Simulation summary

Tl₂SeS [Ima2, #46] | DFT (r2SCAN) | density: 7.673 g/cm³ | mean distance to the nearest neighbour: 2.820 Å | lattice constant a: 6.989 Å | lattice constant b: 8.027 Å | lattice constant c: 8.021 Å | mean distance from Se to its 2 nearest neighbours: 2.693 Å
SnGe2SiO8 [P-1] | DFT-PBEsol | density: 6.015 g/cm³ | mean distance to the nearest neighbour: 1.845 Å | lattice constant a: 4.475 Å | lattice constant b: 5.305 Å | lattice constant c: 5.305 Å | mean distance from Ge to its 6 nearest neighbours: 1.906 Å
Bi₃SbPO₄Cl [Cm, #8] | DFT-PBE | density: 7.615 g/cm³ | mean distance to the nearest neighbour: 2.345 Å | lattice constant a: 12.69 Å | lattice constant b: 3.853 Å | lattice constant c: 8.028 Å | β of the conventional cell: 102.3 °
MgBaLi₂AsPO₈ [P3, #143] | DFT-PBEsol | density: 4.191 g/cm³ | mean distance to the nearest neighbour: 1.796 Å | lattice constant a: 5.118 Å | lattice constant c: 7.150 Å | mean distance from P to its 4 nearest neighbours: 1.557 Å | mean distance from As to its 4 nearest neighbours: 1.709 Å
HgPtPdTe₃ [C2/m, #12] | DFT-PBEsol | density: 10.19 g/cm³ | mean distance to the nearest neighbour: 2.670 Å | lattice constant a: 13.68 Å | lattice constant b: 7.915 Å | lattice constant c: 5.327 Å | β of the conventional cell: 90.32 °
La4Pt4Bi3Sb [P-43m] | DFT-PBEsol | density: 10.81 g/cm³ | mean distance to the nearest neighbour: 2.942 Å | lattice constant a: 6.841 Å | mean distance from Bi to its 4 nearest neighbours: 2.984 Å | mean distance from Sb to its 4 nearest neighbours: 2.899 Å
Sn₂CdBeP₄ [I4̄, #82] | DFT-PBE | density: 4.362 g/cm³ | mean distance to the nearest neighbour: 2.343 Å | lattice constant a: 5.670 Å | lattice constant c: 11.43 Å | mean distance from Cd to its 4 nearest neighbours: 2.556 Å | mean distance from Be to its 4 nearest neighbours: 2.216 Å
In₄P₃N [P4̄3m, #215] | DFT-PBE | density: 4.998 g/cm³ | mean distance to the nearest neighbour: 2.380 Å | lattice constant a: 5.730 Å | mean distance from P to its 4 nearest neighbours: 2.558 Å | mean distance from N to its 4 nearest neighbours: 2.274 Å
ZnAl₂Mg₅ [Amm2, #38] | DFT-PBE | density: 2.513 g/cm³ | mean distance to the nearest neighbour: 2.968 Å | lattice constant a: 5.011 Å | lattice constant b: 6.120 Å | lattice constant c: 10.38 Å | mean distance from Al to its 12 nearest neighbours: 3.036 Å
WMo₂TiGe₈ [Pm, #6] | DFT-PBEsol | density: 8.862 g/cm³ | mean distance to the nearest neighbour: 2.586 Å | lattice constant a: 6.375 Å | lattice constant b: 3.417 Å | lattice constant c: 8.643 Å | β of the conventional cell: 90.05 °
Pd₃Pt₃SiGe₂ [P6̄, #174] | DFT-PBEsol | density: 13.42 g/cm³ | mean distance to the nearest neighbour: 2.475 Å | lattice constant a: 6.513 Å | lattice constant c: 3.632 Å | mean distance from Si to its 9 nearest neighbours: 2.546 Å | mean distance from Ge to its 9 nearest neighbours: 2.602 Å
Ag9GaSn2 [P-3m1] | DFT (r2SCAN) | density: 9.677 g/cm³ | mean distance to the nearest neighbour: 2.910 Å | lattice constant a: 5.932 Å | lattice constant c: 7.196 Å | mean distance from Ga to its 12 nearest neighbours: 2.932 Å | mean distance from Sn to its 12 nearest neighbours: 2.969 Å